Within r2SCAN+rVV10, the (100) surface of LiYS2 in I41/amd (10.8 Å film) is found to have an ionization potential (IP) of 5.59 eV.
The neutral Zn vacancy (VZn) in Gd2ZnO4 in C2/m, No. 12 (28-atom cell, from the pure elements) was studied in r2SCAN (remark: doubtful), where its E_f equals 5.17 eV.
Within r2SCAN, Nb-site vanadium in NbCoAl in I4mm, No. 107 (1 in 9) is found to have a unit cell dimension a of 2.889 Å, a c lattice constant of 10.11 Å, a mean distance between the dopant and its 14 nearest neighbours of 2.841 Å and a volumetric strain based on volume per atom of -1.012 %.
Within PBEsol, Pd4Cu3InSn in Cm, No. 8 is found to have a volume per atom of 14.7 Å³/atom.
Within HSE06, neutral Ge on the Sn site (GeSn) in ordered Sn0.25Ge0.75 in R-3m, No. 166 (32-atom cell) is found to have an electronic density of states near the Fermi level (within about 0.4 eV) of 0.044 states/eV per atom.
The (010) surface of Sn2SiGe2 in C2/m (3.8 Å film) was studied in WC, where its calculated bandgap equals 0.00 eV.
F substituting for O (5-fold site) in MgLa2TiO6 in C2/m (1 in 18) was studied in DD-r2SCANH, where its calculated ε(lowest unoccupied) − ε(highest occupied) equals 0.000 eV, its total spin magnetic moment of the cell equals 1 μB and its largest atomic spin magnetic moment equals 0.353 μB.
Within PET-OMat-S+D3(BJ) (machine-learned potential), Sr2Mn2SnO8 in C2/m, No. 12 is found to have a minimum optical phonon frequency ω_min at the Γ point (imaginary modes negative) of 138.3 1/cm.
Within rVV10, MoSTe in P3m1, No. 156 is found to have a calculated ε(lowest unoccupied) − ε(highest occupied) of 0.000 eV.
A 2D sheet of TaSn3S4Se4 in Pm, No. 6 (2 layers) was studied in rVV10, where its cleavage energy E_cl equals 0.38 J/m^2.
The (001) surface of CaNi4Sn6 in I-42m (9.4 Å film) was studied in SOGGA, where its work function Φ equals 4.41 eV.
Within r2SCAN+D3(BJ), a 2D sheet of AlGeTe3 in P-31m, No. 162 (2 layers) is found to have a CBM effective mass of 0.23 m0.
Pt6CuIn in P4/mmm, No. 123 was studied in LDA (remark: doubtful: the average over energy may be far from the value at the Fermi level itself, and can even change the other way), where its electronic density of states near the Fermi level (within about 0.4 eV) equals 0.843 states/eV per atom.
Within LDA, RuAl8(101) surface in I4/mmm, No. 139 (14.2 Å film) is found to have a calculated bandgap of 0.00 eV.
Ag substituting for Pd in BaPdZn2 in Cmcm (1 in 8) was studied in HSE06, where its electronic density of states near the Fermi level (within about 0.4 eV) equals 0.419 states/eV per atom.
O-site N (NO) in Cs2Li3GaO4 in Ibam, No. 72 (1 in 16) was studied in TASK, where its total spin magnetic moment of the cell equals 1 μB and its largest atomic spin magnetic moment equals 0.619 μB.
Within r2SCAN+SOC, Ta2MoGa(110) surface in P4/mmm, No. 123 (9.4 Å film) is found to have an electronic density of states near the Fermi level (within about 0.2 eV) of 0.695 states/eV per atom.
Neutral Al on the Co site (AlCo) (next to 7 Al and 1 Ti) in TiCo6Al5 in Cmmm, No. 65 (36-atom cell) was studied in HSE06, where its spin polarisation in the vicinity of the Fermi level equals 11.62 %, its total spin magnetic moment of the cell equals 10.42 μB and its largest atomic spin magnetic moment equals 1.140 μB.
A neutral Ag vacancy (5-fold site) in Ba2YAg3Bi4 in P-4m2 (30-atom cell, from the pure elements) was studied in r2SCAN, where its E_f equals -0.37 eV.
Within optB88-vdW, a 2D sheet of Ag2CrBr6 in R-3, No. 148 (1 layer) (remark: doubtful) is found to have a cleavage energy E_cl of 0.36 J/m^2.
Ni9Hf4Ti5 in P31m, No. 157 was studied in SCAN, where its calculated bandgap equals 0.00 eV.
The (11-20) surface of IrRh2CoAl4 in R-3m (10.4 Å film) was studied in r2SCAN+rVV10 (remark: doubtful: it includes the strain energy of another functional's geometry), where its surface energy σ equals 2.39 J/m^2.
Al2GeO5(001) surface in Cmcm, No. 63 (14.2 Å film) was studied in sX-LDA, where its ionization potential (IP) equals 9.67 eV.
Within PBEsol, the (0001) surface of AuAg in P-3m1 (9.5 Å film) (remark: doubtful) is found to have a work function Φ of 5.08 eV.